## (010) Ni2AuAgSn4 surface [#12], 4.1 Å film
BEEF-vdW results
remark: doubtful
DOS near EF (about ±0.2 eV): 0.532 states/eV per atom

## CrMnIrSi, (110) slab, about 8 Å thick, with Ti for the outermost Cr
DFT-PBEsol results
remark: doubtful
average distance from each atom to its closest neighbor: 2.477 Å
geometric thickness (center to center of the outermost atoms): 6.546 Å
shortest interatomic distance between a substituted site and the remainder of the film: 2.567 Å

## (001) gallium(III) antimonide surface [#136], 8.7 Å film
vdW-DF-cx results
remark: doubtful: it includes the strain energy of another functional's geometry
γ_surf: 0.52 J m⁻²

## Ba5P4 [#64], point defect Ge_P (next to 1 P), 1 in 16
r2SCAN+D3(BJ)-ATM results
net spin magnetic moment per cell: 1 μB
max. atomic spin moment ms: 0.189 μB

## (010) KAuCdS2 surface [#13], 16.0 Å film
hybrid DFT (HSE06) results
conduction band minimum below the vacuum level: 2.45 eV

## (001) ZrBi surface [#129], 12.6 Å film
DFT (LDA) results
DOS near EF (about ±0.2 eV): 0.634 states/eV per atom

## HfZr2MoC4 [C2/m], (010) surface, 8.1 Å film
hybrid DFT (HSE06) results
remark: doubtful: it includes the strain energy of another functional's geometry
γ_surf: 3.11 J m⁻²

## CeAgAs2 [P4/nmm], neutral Ce vacancy, 32-atom cell
DFT-PBEsol results
DOS near EF (about ±0.4 eV): 1.816 states/eV per atom
max. atomic spin moment ms: 0.000 μB

## MnAu3, (100) slab, about 8 Å thick, with Pd for the outermost Au
HSE12s results
magnetization M: 1.21 μB per atom

## PbFCl-type yttrium oxide chloride
DFT (r2SCAN) results
unit-cell parameter a: 3.892 Å
length of lattice vector c: 6.693 Å
ρ_calc: 4.598 g/cm3
average distance from each atom to its closest neighbor: 2.519 Å
shortest interatomic distance: 2.243 Å
experiment: a = 3.903, c = 6.597 Å (PbFCl type)

## MnFe5GeGa [Amm2]
DFT (r2SCAN) results
remark: doubtful: it includes the strain energy of another functional's geometry
Mn6GeGa–Fe6GeGa mixing energy (Amm2 endmembers as reference): 10.58 meV per atom

## PbSnSSe [#166], point defect Ge_Sn, 1 in 8
DFT (r2SCAN) results
remark: doubtful: the cells may differ in a second way, such as a distortion that only some of them made, so their differences needn't come from the stated change
unit-cell parameter a: 4.271 Å
length of lattice vector c: 41.23 Å
volumetric strain based on volume per atom: 0.620 %